monoclinic F8HgLiPd2 (C2/m)
functional: r2SCAN meta-GGA
average volume per atom: 13.4 Å^3/atom

HfZn5 (Cmmm)
functional: r2SCAN meta-GGA
g(E_F): 0.32 per eV per atom

Tl5Se2Br (I4/mcm)
functional: r2SCAN+SOC
magnitude of the valence-band spin splitting: 0.00 meV
valence-band spin-splitting coefficient α: 0.00 eV Å
conduction-band spin splitting: 0.00 meV
k-linear conduction-band spin-splitting coefficient: 0.00 eV Å

monoclinic Cl5MnPbRb (C2/c)
functional: r2SCAN+U+rVV10 shifted to the HSE06 gap
RI at 589 nm (almost normal to the bc plane): 1.79
refractive index n for 589 nm light polarised at 6° to the c axis: 1.81
b-axis refractive index at 589 nm: 1.82

orthorhombic Ba11Sb10 (Immm)
functional: r2SCAN+rVV10
average net Bader charge per Ba atom: 1.26 e
average net Bader charge per Sb atom: -1.39 e

monoclinic AlCs3O3 (P21/c)
functional: r2SCAN meta-GGA
stiffness coefficient c44: 8.7 GPa
stiffness coefficient c55: 8.4 GPa
stiffness coefficient c66: 11.6 GPa
stiffness coefficient c15: -2.0 GPa
stiffness coefficient c25: -5.5 GPa
stiffness coefficient c35: -4.3 GPa

monoclinic C16H18BrNO2 (P21)
functional: r2SCAN+rVV10
formation energy relative to the convex hull: 166 meV/atom
atomization energy per atom: 4.85 eV/atom
ρ: 1.57 g cm⁻³

tetragonal Al2B2Co5Zn (P4/mbm)
functional: r2SCAN meta-GGA
worst-axis ρ_0λ: 45.3 ×10⁻¹⁶ Ω m²

monoclinic AlBaF7Zn (P21/c)
functional: HSE06 hybrid DFT
calculated band-gap energy: 8.23 eV

SrIrSi2 (Cmcm)
functional: r2SCAN meta-GGA
colour parameter L*: 72
a* value: 0.00
b* coordinate in CIELAB colour space: 2
chroma in the CIE L*a*b* colour space: 2

monoclinic Cs4O12Pu3Tl (C2/m)
functional: r2SCAN meta-GGA
VB effective density of states at 300 K: 1.5e+20 per cm³
separation of the two highest valence bands in the VBM spin channel: 0.06 eV
energy separation between the spin-up and spin-down valence-band maxima: 0.56 eV

Ba2CaPd (Pnna)
functional: r2SCAN meta-GGA
bare plasma frequency ω_pl: 1.38 eV
rms band velocity at the Fermi level: 2.90 ×10⁵ m/s
ρλ: 81.2 ×10⁻¹⁶ Ω m²
lowest free-carrier plasma energy: 1.18 eV
largest principal plasma frequency: 1.64 eV
ρ_0λ along the best axis: 54.5 ×10⁻¹⁶ Ω m²

hexagonal B6C3Th2Y (P6/mmm)
functional: r2SCAN meta-GGA
mean Bader basin volume V_Bader of Y: 13.2 Å³
mean Bader basin volume V_Bader of Th: 19.6 Å³
mean Bader basin volume V_Bader of B: 8.1 Å³
mean Bader basin volume V_Bader of C: 13.9 Å³

K4LaPu3O12 (I4/mmm)
functional: r2SCAN meta-GGA
net spin moment with SOC: 6.64 μB per formula unit

tetragonal La2PSb2Sc2 (I4/mmm)
functional: r2SCAN+rVV10
N(E_F) including spin-orbit coupling: 0.80 per eV per atom

Sr3Fe2TiO9 (P4/mmm)
functional: r2SCAN+U
real dielectric function ε_1(633 nm): 4.0
ε″(633 nm): 2.8

Mg5AuZn4 (P4/mmm)
functional: r2SCAN meta-GGA
bare Drude plasma energy: 7.97 eV
lowest unscreened intraband plasma energy over electric-field directions: 7.53 eV
energy of the lowest-lying plasmon: 11.22 eV
negative of the ratio of the real to the imaginary part of the permittivity at 633 nm: 3.0
solar absorptance α_s (opaque): 13 %
luminous transmittance T_lum for a 10 nm thin film: 24 %

monoclinic F5HPu (C2/c)
functional: HSE06 hybrid DFT
calculated band-gap energy: 3.92 eV

tetragonal Ag2Cs2F7Rb (I4/mmm)
functional: r2SCAN meta-GGA
mean Bader basin volume V_Bader of Cs: 34.3 Å³
mean Bader basin volume V_Bader of Rb: 24.3 Å³
mean Bader basin volume V_Bader of Ag: 14.2 Å³
mean Bader basin volume V_Bader of F: 14.7 Å³

LiBeH3 (P-1)
functional: r2SCAN+SOC
magnitude of the valence-band spin splitting: 0.00 meV
valence-band spin-splitting coefficient α: 0.00 eV Å
conduction-band spin splitting: 0.00 meV
k-linear conduction-band spin-splitting coefficient: 0.00 eV Å

RbNaIn4 (P6/mmm)
functional: r2SCAN meta-GGA
Rb 4p orbital occupancy per atom: 6.0
centroid of the occupied Rb 4p PDOS (E_F = 0): -12.55 eV
In 5s orbital occupancy per atom: 1.2
centroid of the occupied In 5s PDOS (E_F = 0): -5.65 eV
In 5p orbital occupancy per atom: 2.2
centroid of the occupied In 5p PDOS (E_F = 0): -2.44 eV

monoclinic C12H15Cl2O4P (P21)
functional: HSE06 hybrid DFT
calculated band-gap energy: 5.14 eV

monoclinic Cs5H3I2 (C2/m)
functional: r2SCAN+rVV10
energy separation between the two highest valence bands: 0.19 eV

tetragonal AuCo2V2 (P4/mbm)
functional: r2SCAN meta-GGA
mean ε2 over 800–2500 nm (interband only, no Drude term): 44